First-principles data

Formula  Symmetry  Case  Theory  Surface energy [J/m2]
HfMgO3  #161  (11-20) surface plane  DFT (r2SCAN)  1.8
DyNi4Si  Cmmm  (201) surface, no spin  DFT (r2SCAN)  2.1
AlScZn3O6  #160  (10-11) surface plane  DFT (r2SCAN)  1.2
Ni9Mn7  #139  (101) surface plane  DFT (r2SCAN)  2.3